Calculated properties

1. protonolysis channel of the gas-phase Al(CH₃)₃ + CH₃C(O)OH reaction leading to Al(CH₃C(O)O)(CH₃)₂ + CH₄: ωB97X-D3(BJ) entropy change of the reaction at 298 K and 1 bar -47.9 J/(mol K), ΣZPE(products) − ΣZPE(reactants) 1.8 kJ mol⁻¹
2. homogeneous gas-phase protolytic reaction between HfF₄ and CH₃CH₂OH producing Hf(CH₃CH₂O)F₃ and HF: ωB97X-D3(BJ) entropy change of the reaction at 298 K and 1 bar 2.9 J/(mol K), ΣZPE(products) − ΣZPE(reactants) -6.5 kJ mol⁻¹
3. gas-phase reaction Cu(C5Me5) → Cu + C5Me5: PBE0-D3(BJ) (remark: not checked against measurements) entropy change of the reaction at 298 K and 1 bar 141 J/(mol K)
4. exchange reaction Ti(CH₃)Cl₃(g) + SiH₂Cl₂(g) → TiH(CH₃)Cl₂(g) + SiHCl₃(g): ωB97X-D3(BJ) entropy change of the reaction at 298 K and 1 bar 12.7 J/(mol K), ΣZPE(products) − ΣZPE(reactants) -6.3 kJ mol⁻¹
5. exchange reaction Si(CH₂CH₃)₃(CH₃)(g) + Zn(C₂H₅)₂(g) → Si(CH₂CH₃)₄(g) + Zn(C₂H₅)(CH₃)(g): ωB97X-D3(BJ) entropy change of the reaction at 298 K and 1 bar -9.0 J/(mol K), ΣZPE(products) − ΣZPE(reactants) -0.7 kJ mol⁻¹
6. vapor-phase oxidative addition (OA) step Ru(CH₂CHCH₂)₂ + NH₃ → RuH(CH₂CHCH₂)₂(NH₂): ωB97X-D3(BJ) entropy change of the reaction at 298 K and 1 bar -158.9 J/(mol K), ΣZPE(products) − ΣZPE(reactants) 10.3 kJ mol⁻¹
7. gas-phase oxidative addition RhCp + Cl2 → RhCpCl2: ωB97X-D3(BJ) entropy change of the reaction at 298 K and 1 bar -144.7 J/(mol K), ΣZPE(products) − ΣZPE(reactants) 9.6 kJ mol⁻¹
8. the gas-phase silylation Ta((CH3)3CN)(N(CH3)2)3 + Si2H6 → Ta((CH3)3CN)(N(CH3)2)2(SiH3) + SiH3N(CH3)2: ωB97X-D3(BJ) entropy change of the reaction at 298 K and 1 bar 36.8 J/(mol K)
9. gas-phase ligand exchange Ta((CH3)3CN)(N(CH3)2)3 + AlH(CH3)2 → TaH((CH3)3CN)(N(CH3)2)2 + Al(N(CH3)2)(CH3)2: ωB97X-D3(BJ) entropy change of the reaction at 298 K and 1 bar 14.6 J/(mol K), ΣZPE(products) − ΣZPE(reactants) 3.3 kJ mol⁻¹
10. protonolysis channel of the gas-phase HfI₄ + (CH₃)₂NNH₂ reaction leading to Hf(CH₃N(CH₃)NH)I3 + HI: ωB97X-D3(BJ) entropy change of the reaction at 298 K and 1 bar -15.9 J/(mol K), ΣZPE(products) − ΣZPE(reactants) -14.5 kJ mol⁻¹
11. the gas-phase protolysis Al(CH3CH(CH3)O)(CH3)2 + CH3SH → Al(CH3S)(CH3)2 + CH3CH(CH3)OH: ωB97X-D3(BJ) entropy change of the reaction at 298 K and 1 bar 1.8 J/(mol K), ΣZPE(products) − ΣZPE(reactants) 7.2 kJ mol⁻¹
12. gas-phase protolysis Sc(Me-amd)Cp2 + HCl → ScCp2Cl + HMe-amd, HMe-amd: N,N'-dimethylacetamidine, Me-amd: N,N'-dimethylacetamidinate: ωB97X-D3(BJ) entropy change of the reaction at 298 K and 1 bar 42.4 J/(mol K), ΣZPE(products) − ΣZPE(reactants) 15.5 kJ mol⁻¹
13. the gas-phase reaction HfCpCl3 + SiH(OSiH3)3 → Hf(Si(OSiH3)3)Cl3 + CpH, second reactant: a molecular model of a hydride; surface modeled: silica: ωB97X-D3(BJ) (remark: the new group bends back onto the metal, which a surface may not allow) entropy change of the reaction at 298 K and 1 bar 7.4 J/(mol K), ΣZPE(products) − ΣZPE(reactants) -2.3 kJ mol⁻¹
14. gas-phase abstraction Ti(CH3CH(CH3)O)4 + CH3 → Ti(CH3CH(CH3)O)3(CH3C(CH3)O) + CH4: ωB97X-D3(BJ) entropy change of the reaction at 298 K and 1 bar 0.9 J/(mol K), ΣZPE(products) − ΣZPE(reactants) 3.4 kJ mol⁻¹
15. exchange reaction NbH₂F₃(g) + BH₃(g) → NbH₃F₂(g) + BH₂F(g): ωB97X-D3(BJ) entropy change of the reaction at 298 K and 1 bar 13.8 J/(mol K), ΣZPE(products) − ΣZPE(reactants) 1.2 kJ mol⁻¹
16. the gas-phase ligand exchange RhCl3 + Ga(CH3)3 → Rh(CH3)Cl2 + Ga(CH3)2Cl: ωB97X-D3(BJ) (remark: a ground state's spin is unsure) entropy change of the reaction at 298 K and 1 bar 13.7 J/(mol K), ΣZPE(products) − ΣZPE(reactants) 3.3 kJ mol⁻¹